## 4H-SiC, Fe substitutional on Si (Fe_Si), 4H polytype, charge -1, spin 5/2, on the hexagonal site of Si, about C3v symmetry, nucleus: C with 4 Si at 1.88 to 1.89 Å, 4.76 Å from the atom with the most spin, mean of 3 alike
r²SCAN on HSE06 geometries results
remark: in a test radical the isotropic part was over 25% off the all-electron value
isotropic ¹³C hyperfine coupling a: 2.46 MHz
axial ¹³C hyperfine coupling b (A∥ = a + 2b): 0.48 MHz